ZnO doped to 10^20 cm⁻³ with lithium, grown at 1300 °C in 10^−0.3 bar of hydrogen with the anion chemical potential a fraction 1 of the way from the anion-poor to the anion-rich limit, and subsequently annealed at 430 °C by HSE (33% exact exchange) defect energies in mass-action equations (remark: hydrogen from H2 or its compound with the anion, whichever gives it the lower chemical potential) => Fermi level at 300 K 0.538 eV, log10 of the solubility per cm³ 20.74, supersaturation -0.139 eV
GaN, doped with 10^15.3 cm⁻³ Mg, grown at 1050 °C with anion share 1 and 10^0 bar of hydrogen, annealed at 950 °C by r2SCAN (remark: hydrogen from H2 or its compound with the anion, whichever gives it the lower chemical potential) => Fermi level at 300 K 0.282 eV, acceptor level 0.218 eV
gallium-doped GeO₂ with a dopant concentration of 10^18.3 cm⁻³, grown at 700 °C and anion share 0.9 by r2SCAN => Fermi level at 300 K 0.105 eV, acceptor level 0.112 eV, supersaturation -0.438 eV